GaAlAs2 (P-4m2) with Cd on 12.5% of the Ga sites (1.4×10²¹ cm⁻³), ordered alloy, periodic array of neutral dopants, at the undoped r2SCAN lattice, no spin-orbit coupling
functional: TASK on r²SCAN geometries
remark: the same calculation in HSE06 missed its lab check
hole optical mass: 0.539 m_e
Drude plasma frequency: 1.87 eV